1. MoBr4 on C2H5-precovered Mo(110) (3.6 C2H5/nm²), periodic surface cell of 1.12 square nanometres: RPBE//rev-vdW-DF2 (remark: the same calculation in rev-vdW-DF2 missed its lab check on clean surfaces; an adsorbed state may be short-lived; it may split as it lands) weakening of adsorption relative to the clean surface (positive if weaker) 2.01 eV
2. CH3CH2I on Ru(0001) + 1.9 chd/nm² precoverage, 1.59 nm² cell, chd: 1,3-cyclohexadiene: RPBE//rev-vdW-DF2 (remark: the same calculation in rev-vdW-DF2 missed its lab check on clean surfaces; the clean surface's cell may differ in width) weakening of adsorption relative to the clean surface (positive if weaker) 0.42 eV